[HSE06 on r2SCAN geometries] amorphous InGaZnO4 (cooled at 270 K/ps), In atom (neighbours O at 2.00, 2.05 and 2.23 Å; nearest metal In at 3.07 Å; 2.52 Å from the defect) with the most spin in its sphere at an O vacancy holding one H (charge 0; as H on metal; the missing O was bonded to 1 In and 3 Zn; nearest metals Zn at 1.9 Å, Zn at 2.1 Å, Zn at 2.3 Å, In at 2.5 Å and Ga at 3.7 Å) (remark: a learned potential made the glass; the structure isn't a minimum in HSE06; this form is never the stable one in HSE06): local s spin magnetization inside the PAW sphere = 0.192 electrons, p component of the local spin magnetization in the PAW sphere = 0.100 electrons, d contribution to the atomic spin moment inside the PAW sphere = 0.001 electrons
[r2SCAN] amorphous In-Ga-Zn oxide (In:Ga:Zn = 5:1:6), In atom (neighbours O at 2.09, 2.18, 2.19 and 2.27 Å; nearest metal Zn at 3.03 Å; 1.96 Å from the defect) with the most spin in its sphere at an O vacancy with one H 3.5 Å away (charge 0; as H on metal; the missing O was bonded to 3 In; the metals nearest to the vacant site are In at 2.0 Å, In at 2.3 Å, In at 2.5 Å, In at 2.8 Å and Zn at 3.4 Å) (remark: a learned potential made the glass; it may ionize in a larger cell; this form is never the stable one in HSE06): local s spin magnetization inside the PAW sphere = 0.091 electrons, p component of the local spin magnetization in the PAW sphere = 0.067 electrons, d contribution to the atomic spin moment inside the PAW sphere = 0.007 electrons
[r2SCAN] a-InGaZnO (In:Ga:Zn = 1:1:2), H atom (neighbours Zn at 1.69 Å (which has 3 O), Zn at 1.75 Å (4 O); nearest O at 2.57 and 2.82 Å) at an O vacancy with one H 4.7 Å away (charge 0; as H on metal; the missing O was bonded to 1 In and 2 Zn; the metals nearest to the vacant site are In at 1.6 Å, Zn at 2.2 Å, Zn at 2.4 Å, Zn at 3.1 Å and Ga at 3.4 Å) (remark: a learned potential made the glass; it may ionize in a larger cell; this form is never the stable one in HSE06): local s spin magnetization inside the PAW sphere = 0.004 electrons
[HSE06 on r2SCAN geometries] a-InGaZnO (In:Ga:Zn = 1:2:1), Ga atom (neighbours O at 1.78, 1.79 and 1.89 Å; nearest metal Zn at 2.73 Å; 1.83 Å from the defect) at an O vacancy with one H 3.8 Å away (charge 0; as H on metal; the missing O was bonded to 1 In and 2 Ga; the metals nearest to the vacant site are In at 1.5 Å, Ga at 1.8 Å, Zn at 2.3 Å, Ga at 2.8 Å and Zn at 3.7 Å) (remark: a learned potential made the glass; this form is never the stable one in HSE06): local s spin magnetization inside the PAW sphere = 0.026 electrons, p component of the local spin magnetization in the PAW sphere = 0.066 electrons, d contribution to the atomic spin moment inside the PAW sphere = 0.017 electrons
[r2SCAN] amorphous gallium zinc oxide with an atomic Ga:Zn ratio of 2:1, Ga atom (neighbours O at 1.89, 1.89, 1.99, 2.04 and 2.06 Å; nearest metal Ga at 2.82 Å; 2.1 Å from the defect) at an O vacancy with one H 3.0 Å away (charge 0; as H on metal; the missing O was bonded to 2 Ga and 2 Zn; the metals nearest to the vacant site are Ga at 1.9 Å, Zn at 2.1 Å, Ga at 2.1 Å, Zn at 3.2 Å and Ga at 3.2 Å) (remark: a learned potential made the glass; this form is never the stable one in HSE06): local s spin magnetization inside the PAW sphere = 0.004 electrons, p component of the local spin magnetization in the PAW sphere = 0.004 electrons, d contribution to the atomic spin moment inside the PAW sphere = 0.002 electrons
[r2SCAN] amorphous gallium zinc oxide with an atomic Ga:Zn ratio of 1:5, O atom (neighbours Ga at 1.88 Å (which has 4 O), Ga at 1.93 Å (3 O), Zn at 2.07 Å (4 O), Zn at 2.09 Å (4 O); 3.27 Å from the defect) at an O vacancy holding one H (charge 0; as H on metal; the missing O was bonded to 1 Ga and 2 Zn; nearest metals Ga at 1.8 Å, Zn at 1.9 Å, Zn at 1.9 Å, Zn at 3.2 Å and Zn at 3.3 Å) (remark: a learned potential made the glass; it may ionize in a larger cell; this form is never the stable one in HSE06): local s spin magnetization inside the PAW sphere = 0.011 electrons, p component of the local spin magnetization in the PAW sphere = 0.047 electrons